When zirconium germanate (Pmmm) is calculated with rigid-ion Morse (force field), the Voigt–Reuss–Hill shear modulus is 121.7 GPa, the isotropic Young's modulus in the Voigt–Reuss–Hill (VRH) scheme is 317.4 GPa, the Poisson's ratio (Voigt–Reuss–Hill average) is 0.304, the longitudinal wave velocity of the polycrystalline aggregate is 8.783 km s⁻¹, the polycrystalline transverse sound velocity is 4.659 km s⁻¹ and the Debye temperature Θ_D from the average sound velocity is 691.9 K.
We ran r2SCAN meta-GGA on indium bismuthide (P4/nmm) (biaxial ε_∥ = +1.5%, (100) plane) and found that its lowest q = 0 optical phonon frequency ν_opt (minus sign if imaginary) is 36.50 1/cm.